Simulation summary

Gd3TiSb5 (space group P63/mcm); PBE+U; largest local spin magnetic moment μ_spin 6.930 Bohr magnetons